At the DFT-r2SCAN level, CsInSe2 (I-4m2) shows a m$_e$* of 0.21 m_0.
At the DFT-r2SCAN level, monoclinic Na$_2$Ga$_2$SSe$_3$ (C2) shows a m$_e$* of 0.26 m_0.
According to DFT (LDA), Na2HOBr (P21/m) has a m$_e$* of 0.34 m_0.
According to DFT-r2SCAN, CdHgBe5S7 (R3m) has a m$_e$* of 0.51 m_0.
According to rVV10, monoclinic ZrSeS$_4$ (P2/m) has a m$_e$* of 0.22 m_0.
According to DFT-PBEsol, cubic ordered Na$_{1.75}$Li$_{0.25}$O (P$\bar{4}$3m) has a m$_e$* of 0.34 m_0.
According to SCAN+rVV10, hexagonal RbTlS$_2$ (P$\bar{6}$m2) has a m$_e$* of 0.32 m_0.
At the optB88-vdW level, tetragonal CsBaSb (P4/nmm) shows a m$_e$* of 0.24 m_0.
At the optPBE-vdW level, Cs2Be2Br5Cl (Cm) shows a m$_e$* of 0.35 m_0.
According to vdW-DF, rhombohedral ZnIn$_2$SiO$_6$ (R$\bar{3}$) has a m$_e$* of 0.25 m_0.
At the DFT-r2SCAN level, rhombohedral AlB$_4$N$_5$ (R3m) shows a m$_e$* of 0.48 m_0.
At the DFT-HSE06 level, NaCaBi (F-43m) shows a m$_e$* of 0.13 m_0.
At the MS1 level, SnMgSeTe (P63mc) shows a m$_e$* of 0.34 m_0.
According to DFT-r2SCAN, tetragonal K$_3$CdH$_5$ (I4/mcm) has a m$_e$* of 0.59 m_0.
At the DFT-r2SCAN level, BiNbO4 (Pbcn) shows a m$_e$* of 1.28 m_0.
At the HISS level, Rb2Pd3Se4 (Fmmm) shows a m$_e$* of 0.63 m_0.
According to DFT-PBEsol, Na2SCl4IBr (I4) (remark: doubtful) has a m$_e$* of 0.27 m_0.
At the WC level, cubic ordered Mg$_{0.25}$Zn$_{0.75}$Se (P$\bar{4}$3m) shows a m$_e$* of 0.12 m_0.
At the r²SCAN+D3(BJ)-ATM level, tetragonal YScCu$_2$O$_2$Se$_2$ (P4mm) shows a m$_e$* of 1.90 m_0.
At the DFT-PBEsol level, monoclinic Sc$_3$In$_3$Al$_2$N$_8$ (P2/m) (remark: doubtful) shows a m$_e$* of 0.31 m_0.
According to DFT-r2SCAN, orthorhombic TeSeO$_4$ (C222$_1$) has a m$_e$* of 1.64 m_0.
According to DFT-r2SCAN, monoclinic MgCdZnTe$_3$ (Cm) has a m$_e$* of 0.14 m_0.
According to HLE16, tetragonal SrGaAlS$_4$ (P4/nbm) has a m$_e$* of 0.45 m_0.
According to DFT-r2SCAN, hexagonal LiTaO$_2$ (P6$_3$/mmc) (remark: doubtful) has a m$_e$* of 1.63 m_0.